Computed values

Compound; Symmetry; Case; Functional; Remark; Substitutional energy [eV]
Al2Ga3As3Sb2; No. 8; silicon incorporated on the arsenic sublattice (next to 1 Al and 3 Ga), 1 in 9; PET-OMat-S (machine-learned potential); -; 1.0
AuCuAl; Ama2; Pd substituting for Au, 1 in 12; GGA-PBEsol; -; -0.7
ordered WS0.5Se1.5; No. 25; antimony incorporated on the selenium sublattice (site 1 of 3), 1 in 12; HSE06+D3(BJ); doubtful: it includes the strain energy of another functional's geometry; 2.5
Mg5Zn; Pmmm; Cd substituting for Zn, 1 in 12; PET-OMAD-S (machine-learned potential); -; 0.0
Zn2Ba2PAsO; No. 8; mercury incorporated on the zinc sublattice (site 2 of 2), 1 in 8; DFT-LDA; doubtful: it includes the strain energy of another functional's geometry; 0.7
AlGa2PSb2; No. 8; tellurium incorporated on the antimony sublattice, 1 in 10; PET-OMat-S+D3(BJ) (machine-learned potential); -; -0.1
TaS2 (tantalum disulphide); No. 166; bismuth incorporated on the sulfur sublattice (site 1 of 2), 1 in 16; rev-vdW-DF2; doubtful: it includes the strain energy of another functional's geometry; 2.6
AlIn4As3Sb2; No. 160; selenium incorporated on the antimony sublattice (next to 4 In), 1 in 8; r²SCAN; -; -0.5